First-principles data

crystal; space group; case; method; remark; result
AgInSSe; I212121; Al substituting for In, 1 in 8; HSE06 hybrid DFT; -; "lattice constant a 5.952 angstrom; lattice parameter b 6.079 angstrom; cell parameter along the c axis 11.50 angstrom; avg. dopant–NN distance (4 neighbors) 2.344 angstrom; lattice volume change on a per-atom basis -1.707 %"
2H-CuAlO2; P63/mmc; -; Hartree-Fock; -; "calculated max. energy gap near E_F 12.39 eV; calculated occupied-unoccupied gap 12.39 eV"
hexagonal TiNbGaC; P6_3mc, #186; -; DFT-LDA; -; electronic density of states near the Fermi level (within about 0.4 eV) 0.326 states/eV per atom
Co4Pd2Ni; R3m; -; DFT-LDA; -; calculated band gap E_g 0.00 eV
Ba2YS3; -; slab model of the (10-10) surface, approximately 14 Å thick, indexed in the unit cell of the ordered structure; HSE12s+SOC; -; electronic density of states near the Fermi level (within about 0.2 eV) 0.254 states/eV per atom
tetragonal SnGeSi4; I-4m2, #119; -; HSE06 hybrid DFT; -; "calculated minimum vertical band gap 0.811 eV; hole conductivity effective mass (directional harmonic mean) 0.180 m0"
cubic spinel zinc gallate; -; point defect Ti(Zn), 1-in-4 replacement; r2SCAN meta-GGA; doubtful: the moment doesn't fit the electron count, so bands are partly filled on this k-mesh; "net spin magnetic moment per cell 1.708 μ_B; largest on-site spin moment 1.246 μ_B"
tetragonal Rb2KNbO4; I-42m, #121; -; sX-LDA; -; "calculated max. energy gap near E_F 4.268 eV; calculated occupied-unoccupied gap 4.268 eV"
trigonal diniobium carbide (Nb2C); P-3m1, #164; point defect Ge(C), 1-in-9 replacement; AM05; -; electronic density of states near the Fermi level (within about 0.4 eV) 0.552 states/eV per atom
hexagonal LaNi2Ga(10-10); P6_3/mmc, #194; 14.4 Å thick film; DFT-LDA; -; work function φ 3.66 eV
trigonal Nb2CN; P3m1, #156; point defect Va(C)^0 (site 2 of 2), 32-atom supercell; HSE06 hybrid DFT; -; electronic density of states near the Fermi level (within about 0.4 eV) 0.320 states/eV per atom
CaIr2Al9; P6/mmm; -; DFT-LDA; -; electronic density of states near the Fermi level (within about 0.4 eV) 0.214 states/eV per atom
tetragonal RbScF2Cl2; P4/mmm, #123; point defect Va(Cl)^0, 24-atom host supercell, chemical potentials taken from the elemental phases; DFT-LDA; doubtful: it includes the strain energy of another functional's geometry; formation energy 4.67 eV
Pd4Au4Bi; C2/m; -; HISS; -; calculated band gap E_g 0.00 eV
tetragonal NbCu2(101); I4/mmm, #139; 10.5 Å thick film; HSE06 hybrid DFT; -; calculated band gap E_g 0.00 eV
monoclinic HfTiSe3Te; P2_1/m, #11; point defect Cu(i)^0, 24-atom host supercell, chemical potentials taken from the elemental phases; PET-OMat-S (machine-learned potential); doubtful: it includes the strain energy of another functional's geometry; formation energy 0.22 eV